Calculated properties

Compound & Symmetry & Method & Result \\
\hline
Ga2Zn2Au2Sc & R-3m & r2SCAN & unscreened intraband plasma energy 5.05 eV; smallest eigenvalue of the unscreened plasma frequency tensor 4.91 eV; ħω of the lowest plasmon 13.80 eV; plasmonic figure of merit −ε′/ε″ at 633 nm 0.27; opaque-surface solar absorptance α_sol 41 %; luminous transmittance of a 10 nm thick film 28 % \\
Zn2AgRh & P4/mmm & r2SCAN & unscreened intraband plasma energy 6.60 eV; smallest eigenvalue of the unscreened plasma frequency tensor 6.12 eV; plasmonic figure of merit −ε′/ε″ at 633 nm 0.27; opaque-surface solar absorptance α_sol 36 %; luminous transmittance of a 10 nm thick film 29 %; energy width ΔE of the hyperbolic window 0.00 eV \\